Computed values

According to r²SCAN+SOC, hole-type charge carriers in BiSb7Te12 (space group C2/m, no. 12) (remark: The undoped crystal's own electrons and holes change the coefficient by 10 μV/K or more up to 10¹⁸ per cm³ at 300 K, up to 10¹⁹ at 600 K and up to 10²⁰ at 900 K, and the second set's often at heavier doping and lower temperature too. Those values hang on the gap, and on giving electrons and holes the same relaxation time. r2SCAN usually makes a gap too narrow. In the DFT code and without spin-orbit coupling, HSE06 gives these bands a gap of 0.48 eV) has a Seebeck coefficient α for a doping density of 1e+18/cm³ at 300 K of 275 uV/K, a Seebeck coefficient α for a doping density of 1e+19/cm³ at 300 K of 288 uV/K, a Seebeck coefficient α for a doping density of 1e+20/cm³ at 300 K of 116 uV/K and a Seebeck coefficient α for a doping density of 1e+21/cm³ at 300 K of 23 uV/K.

According to HSE06+SOC, holes in ScIrSi (space group Pnma) has a Seebeck coefficient α for a doping density of 1e+18/cm³ at 300 K of 11 uV/K, a Seebeck coefficient α for a doping density of 1e+19/cm³ at 300 K of 12 uV/K, a Seebeck coefficient α for a doping density of 1e+20/cm³ at 300 K of 16 uV/K and a Seebeck coefficient α for a doping density of 1e+21/cm³ at 300 K of 27 uV/K.

At the r²SCAN+SOC level, holes in Cu2O3 (space group Fdd2) (remark: The undoped crystal's own electrons and holes change the coefficient by 10 μV/K or more up to 10¹⁸ per cm³ at 300 K, up to 10²⁰ at 600 K and up to 10²¹ at 900 K, and the second set's often at heavier doping and lower temperature too. Those values, of which some even have their sign reversed, hang on the gap, and on giving electrons and holes the same relaxation time. r2SCAN usually makes a gap too narrow. HSE06 gives these bands a gap of 1.52 eV; The holes are so heavy that they may hop rather than move in bands, which the calculation assumes) shows a Seebeck coefficient α for a doping density of 1e+18/cm³ at 300 K of 493 uV/K, a Seebeck coefficient α for a doping density of 1e+19/cm³ at 300 K of 658 uV/K, a Seebeck coefficient α for a doping density of 1e+20/cm³ at 300 K of 465 uV/K and a Seebeck coefficient α for a doping density of 1e+21/cm³ at 300 K of 268 uV/K.

At the HSE06+SOC level, n-type carriers in HgMgSeS (space group R3m, no. 160) shows a Seebeck coefficient α for a doping density of 1e+18/cm³ at 300 K of -232 uV/K, a Seebeck coefficient α for a doping density of 1e+19/cm³ at 300 K of -82 uV/K and a Seebeck coefficient α for a doping density of 1e+20/cm³ at 300 K of -23 uV/K.

At the HSE06+SOC level, hole-type charge carriers in SnCaBa (space group Pnma, no. 62) shows a Seebeck coefficient α for a doping density of 1e+18/cm³ at 300 K of 537 uV/K, a Seebeck coefficient α for a doping density of 1e+19/cm³ at 300 K of 341 uV/K, a Seebeck coefficient α for a doping density of 1e+20/cm³ at 300 K of 156 uV/K and a Seebeck coefficient α for a doping density of 1e+21/cm³ at 300 K of 42 uV/K.

According to HSE06+SOC, electrons in BaSrAg2P2 (space group P-3m1) has a Seebeck coefficient α for a doping density of 1e+18/cm³ at 300 K of -628 uV/K, a Seebeck coefficient α for a doping density of 1e+19/cm³ at 300 K of -430 uV/K, a Seebeck coefficient α for a doping density of 1e+20/cm³ at 300 K of -232 uV/K and a Seebeck coefficient α for a doping density of 1e+21/cm³ at 300 K of -56 uV/K.

At the HSE06+SOC level, hole-type charge carriers in HgMgTe2 (space group R3m, no. 160) shows a Seebeck coefficient α for a doping density of 1e+18/cm³ at 300 K of 376 uV/K, a Seebeck coefficient α for a doping density of 1e+19/cm³ at 300 K of 199 uV/K, a Seebeck coefficient α for a doping density of 1e+20/cm³ at 300 K of 96 uV/K and a Seebeck coefficient α for a doping density of 1e+21/cm³ at 300 K of 25 uV/K.

At the HSE06+SOC level, hole-type charge carriers in Zn(NH3)CO3 (space group Pna21, no. 33) shows a Seebeck coefficient α for a doping density of 1e+18/cm³ at 300 K of 700 uV/K, a Seebeck coefficient α for a doping density of 1e+19/cm³ at 300 K of 502 uV/K, a Seebeck coefficient α for a doping density of 1e+20/cm³ at 300 K of 308 uV/K and a Seebeck coefficient α for a doping density of 1e+21/cm³ at 300 K of 144 uV/K.

At the HSE06+SOC level, hole-type charge carriers in CaGeB2O6 (space group R-3, no. 148) shows a Seebeck coefficient α for a doping density of 1e+18/cm³ at 300 K of 794 uV/K, a Seebeck coefficient α for a doping density of 1e+19/cm³ at 300 K of 596 uV/K, a Seebeck coefficient α for a doping density of 1e+20/cm³ at 300 K of 398 uV/K and a Seebeck coefficient α for a doping density of 1e+21/cm³ at 300 K of 205 uV/K.

At the HSE06+SOC level, n-type carriers in WCa3O6 (space group R-3, no. 148) shows a Seebeck coefficient α for a doping density of 1e+18/cm³ at 300 K of -666 uV/K, a Seebeck coefficient α for a doping density of 1e+19/cm³ at 300 K of -467 uV/K, a Seebeck coefficient α for a doping density of 1e+20/cm³ at 300 K of -272 uV/K and a Seebeck coefficient α for a doping density of 1e+21/cm³ at 300 K of -93 uV/K.

According to r²SCAN+SOC, hole-type charge carriers in SnGaBa2P (space group P21/m, no. 11) (remark: The undoped crystal's own electrons and holes change the coefficient by 10 μV/K or more up to 10¹⁹ per cm³ at 300 K, up to 10²⁰ at 600 K and up to 10²⁰ at 900 K, and the second set's often at heavier doping and lower temperature too. Those values hang on the gap, and on giving electrons and holes the same relaxation time. r2SCAN usually makes a gap too narrow. HSE06 gives these bands a gap of 0.25 eV) has a Seebeck coefficient α for a doping density of 1e+18/cm³ at 300 K of 49 uV/K, a Seebeck coefficient α for a doping density of 1e+19/cm³ at 300 K of 115 uV/K, a Seebeck coefficient α for a doping density of 1e+20/cm³ at 300 K of 70 uV/K and a Seebeck coefficient α for a doping density of 1e+21/cm³ at 300 K of 18 uV/K.

According to r²SCAN+SOC, hole-type charge carriers in Sn2ZnBeAs4 (space group I-42m, no. 121) (remark: The undoped crystal's own electrons and holes change the coefficient by 10 μV/K or more up to 10¹⁸ per cm³ at 600 K and up to 10¹⁹ at 900 K, and the second set's often at heavier doping and lower temperature too. Those values, of which some even have their sign reversed, hang on the gap, and on giving electrons and holes the same relaxation time. r2SCAN usually makes a gap too narrow. HSE06 gives these bands a gap of 0.73 eV) has a Seebeck coefficient α for a doping density of 1e+18/cm³ at 300 K of 322 uV/K, a Seebeck coefficient α for a doping density of 1e+19/cm³ at 300 K of 182 uV/K, a Seebeck coefficient α for a doping density of 1e+20/cm³ at 300 K of 92 uV/K and a Seebeck coefficient α for a doping density of 1e+21/cm³ at 300 K of 39 uV/K.

At the HSE06+SOC level, n-type carriers in CaBaAs2 (space group P-6m2, no. 187) shows a Seebeck coefficient α for a doping density of 1e+18/cm³ at 300 K of -364 uV/K, a Seebeck coefficient α for a doping density of 1e+19/cm³ at 300 K of -179 uV/K and a Seebeck coefficient α for a doping density of 1e+20/cm³ at 300 K of -57 uV/K.

According to r²SCAN+SOC, electrons in Ti(IO3)4 (space group P-1) has a Seebeck coefficient α for a doping density of 1e+18/cm³ at 300 K of -493 uV/K, a Seebeck coefficient α for a doping density of 1e+19/cm³ at 300 K of -299 uV/K, a Seebeck coefficient α for a doping density of 1e+20/cm³ at 300 K of -133 uV/K and a Seebeck coefficient α for a doping density of 1e+21/cm³ at 300 K of -65 uV/K.

According to HSE06+SOC, n-type carriers in GaAgTe2 (space group I-42d, no. 122) has a Seebeck coefficient α for a doping density of 1e+18/cm³ at 300 K of -203 uV/K, a Seebeck coefficient α for a doping density of 1e+19/cm³ at 300 K of -67 uV/K and a Seebeck coefficient α for a doping density of 1e+20/cm³ at 300 K of -27 uV/K.

According to r²SCAN+SOC, n-type carriers in AlTeO3F (space group P21/c, no. 14) has a Seebeck coefficient α for a doping density of 1e+18/cm³ at 300 K of -655 uV/K, a Seebeck coefficient α for a doping density of 1e+19/cm³ at 300 K of -457 uV/K, a Seebeck coefficient α for a doping density of 1e+20/cm³ at 300 K of -265 uV/K and a Seebeck coefficient α for a doping density of 1e+21/cm³ at 300 K of -112 uV/K.

At the HSE06+SOC level, electrons in SrAg2SnSe4 (space group I222) shows a Seebeck coefficient α for a doping density of 1e+18/cm³ at 300 K of -321 uV/K, a Seebeck coefficient α for a doping density of 1e+19/cm³ at 300 K of -143 uV/K and a Seebeck coefficient α for a doping density of 1e+20/cm³ at 300 K of -39 uV/K.

At the r²SCAN+SOC level, hole-type charge carriers in ZnCdTe2 (space group P3m1, no. 156) shows a Seebeck coefficient α for a doping density of 1e+18/cm³ at 300 K of 374 uV/K, a Seebeck coefficient α for a doping density of 1e+19/cm³ at 300 K of 193 uV/K, a Seebeck coefficient α for a doping density of 1e+20/cm³ at 300 K of 87 uV/K and a Seebeck coefficient α for a doping density of 1e+21/cm³ at 300 K of 28 uV/K.

According to HSE06+SOC, n-type carriers in AlLiB14 (space group Imma, no. 74) has a Seebeck coefficient α for a doping density of 1e+18/cm³ at 300 K of -455 uV/K, a Seebeck coefficient α for a doping density of 1e+19/cm³ at 300 K of -260 uV/K, a Seebeck coefficient α for a doping density of 1e+20/cm³ at 300 K of -96 uV/K and a Seebeck coefficient α for a doping density of 1e+21/cm³ at 300 K of -22 uV/K.

At the r²SCAN+SOC level, n-type carriers in BiTeO4 (space group Cc, no. 9) shows a Seebeck coefficient α for a doping density of 1e+18/cm³ at 300 K of -527 uV/K, a Seebeck coefficient α for a doping density of 1e+19/cm³ at 300 K of -332 uV/K, a Seebeck coefficient α for a doping density of 1e+20/cm³ at 300 K of -171 uV/K and a Seebeck coefficient α for a doping density of 1e+21/cm³ at 300 K of -76 uV/K.

According to r²SCAN+SOC, electrons in Tl2PdSe2 (space group Pbam) (remark: The undoped crystal's own electrons and holes change the coefficient by 10 μV/K or more up to 10²⁰ per cm³ at 300 K, up to 10²¹ at 600 K and up to 10²¹ at 900 K, and the second set's often at heavier doping and lower temperature too. Those values hang on the overlap, and on giving electrons and holes the same relaxation time. r2SCAN can close a real gap. HSE06 gives these bands a gap of 0.11 eV) has a Seebeck coefficient α for a doping density of 1e+18/cm³ at 300 K of -46 uV/K, a Seebeck coefficient α for a doping density of 1e+19/cm³ at 300 K of -48 uV/K, a Seebeck coefficient α for a doping density of 1e+20/cm³ at 300 K of -65 uV/K and a Seebeck coefficient α for a doping density of 1e+21/cm³ at 300 K of -59 uV/K.

At the r²SCAN+SOC level, holes in AuInSnS3 (space group Cmcm) (remark: The undoped crystal's own electrons and holes change the coefficient by 10 μV/K or more up to 10¹⁸ per cm³ at 900 K, and the second set's often at heavier doping and lower temperature too. Those values hang on the gap, and on giving electrons and holes the same relaxation time. r2SCAN usually makes a gap too narrow. HSE06 gives these bands a gap of 1.26 eV) shows a Seebeck coefficient α for a doping density of 1e+18/cm³ at 300 K of 474 uV/K, a Seebeck coefficient α for a doping density of 1e+19/cm³ at 300 K of 279 uV/K, a Seebeck coefficient α for a doping density of 1e+20/cm³ at 300 K of 110 uV/K and a Seebeck coefficient α for a doping density of 1e+21/cm³ at 300 K of 30 uV/K.

At the r²SCAN+SOC level, n-type carriers in SnCdAsP (space group R3m, no. 160) (remark: The undoped crystal's own electrons and holes change the coefficient by 10 μV/K or more up to 10¹⁹ per cm³ at 300 K, up to 10²⁰ at 600 K and up to 10²⁰ at 900 K, and the second set's often at heavier doping and lower temperature too. Those values hang on the overlap, and on giving electrons and holes the same relaxation time. r2SCAN can close a real gap. HSE06 gives these bands a gap of 0.05 eV) shows a Seebeck coefficient α for a doping density of 1e+18/cm³ at 300 K of -33 uV/K, a Seebeck coefficient α for a doping density of 1e+19/cm³ at 300 K of -52 uV/K, a Seebeck coefficient α for a doping density of 1e+20/cm³ at 300 K of -71 uV/K and a Seebeck coefficient α for a doping density of 1e+21/cm³ at 300 K of -26 uV/K.

At the HSE06+SOC level, holes in TiSnO4 (space group I-4m2) shows a Seebeck coefficient α for a doping density of 1e+18/cm³ at 300 K of 740 uV/K, a Seebeck coefficient α for a doping density of 1e+19/cm³ at 300 K of 541 uV/K, a Seebeck coefficient α for a doping density of 1e+20/cm³ at 300 K of 344 uV/K and a Seebeck coefficient α for a doping density of 1e+21/cm³ at 300 K of 154 uV/K.

According to HSE06+SOC, hole-type charge carriers in SiS2-type BeBr2 has a Seebeck coefficient α for a doping density of 1e+18/cm³ at 300 K of 651 uV/K, a Seebeck coefficient α for a doping density of 1e+19/cm³ at 300 K of 456 uV/K, a Seebeck coefficient α for a doping density of 1e+20/cm³ at 300 K of 279 uV/K and a Seebeck coefficient α for a doping density of 1e+21/cm³ at 300 K of 140 uV/K.

At the r²SCAN+SOC level, hole-type charge carriers in Al2Ba3P4 (space group C2/c, no. 15) shows a Seebeck coefficient α for a doping density of 1e+18/cm³ at 300 K of 494 uV/K, a Seebeck coefficient α for a doping density of 1e+19/cm³ at 300 K of 300 uV/K, a Seebeck coefficient α for a doping density of 1e+20/cm³ at 300 K of 138 uV/K and a Seebeck coefficient α for a doping density of 1e+21/cm³ at 300 K of 49 uV/K.

According to HSE06+SOC, hole-type charge carriers in AlGaCu2S4 (space group I-42m, no. 121) has a Seebeck coefficient α for a doping density of 1e+18/cm³ at 300 K of 554 uV/K, a Seebeck coefficient α for a doping density of 1e+19/cm³ at 300 K of 358 uV/K, a Seebeck coefficient α for a doping density of 1e+20/cm³ at 300 K of 174 uV/K and a Seebeck coefficient α for a doping density of 1e+21/cm³ at 300 K of 63 uV/K.

According to HSE06+SOC, hole-type charge carriers in double perovskite WCaSr2O6 (space group P21/c, no. 14) (remark: The holes are so heavy that they may hop rather than move in bands, which the calculation assumes) has a Seebeck coefficient α for a doping density of 1e+18/cm³ at 300 K of 821 uV/K, a Seebeck coefficient α for a doping density of 1e+19/cm³ at 300 K of 622 uV/K, a Seebeck coefficient α for a doping density of 1e+20/cm³ at 300 K of 424 uV/K and a Seebeck coefficient α for a doping density of 1e+21/cm³ at 300 K of 225 uV/K.

According to r²SCAN+SOC, electrons in GeOF2 (space group Pnna) has a Seebeck coefficient α for a doping density of 1e+18/cm³ at 300 K of -433 uV/K, a Seebeck coefficient α for a doping density of 1e+19/cm³ at 300 K of -240 uV/K and a Seebeck coefficient α for a doping density of 1e+20/cm³ at 300 K of -85 uV/K.

According to HSE06+SOC, hole-type charge carriers in ZrCaN2 (space group R-3m, no. 166) has a Seebeck coefficient α for a doping density of 1e+18/cm³ at 300 K of 455 uV/K, a Seebeck coefficient α for a doping density of 1e+19/cm³ at 300 K of 267 uV/K, a Seebeck coefficient α for a doping density of 1e+20/cm³ at 300 K of 112 uV/K and a Seebeck coefficient α for a doping density of 1e+21/cm³ at 300 K of 35 uV/K.

At the HSE06+SOC level, hole-type charge carriers in AuLi3O3 (space group P42/mnm, no. 136) shows a Seebeck coefficient α for a doping density of 1e+18/cm³ at 300 K of 636 uV/K, a Seebeck coefficient α for a doping density of 1e+19/cm³ at 300 K of 438 uV/K, a Seebeck coefficient α for a doping density of 1e+20/cm³ at 300 K of 243 uV/K and a Seebeck coefficient α for a doping density of 1e+21/cm³ at 300 K of 72 uV/K.

According to HSE06+SOC, n-type carriers in AgK2P (space group Cmcm, no. 63) has a Seebeck coefficient α for a doping density of 1e+18/cm³ at 300 K of -401 uV/K, a Seebeck coefficient α for a doping density of 1e+19/cm³ at 300 K of -210 uV/K and a Seebeck coefficient α for a doping density of 1e+20/cm³ at 300 K of -67 uV/K.